Crystal  Space group  System  Functional  Remark  Result
LaAc3  P63/mmc  -  r²SCAN  the magnetic order is undecided  magnetic moment 0.36 Bohr magnetons per atom
TiPdGe  P-62m, hexagonal  (10-11) facet  r²SCAN  -  surface energy per unit area 1.70 J/m^2